Calculated properties

Compound	Case	Functional	Remark	Computed E_gap (counting any defect levels) [eV]
nonpolar orthorhombic Pbcn HfO2 co-doped with 6.25% Ta on the cation sublattice and 3.12% N on the anion sublattice	fully relaxed Hf30Ta2O62N2 supercell, one special quasi-random structure	HSE06 on r²SCAN+rVV10 geometries	not checked against measurements	5.20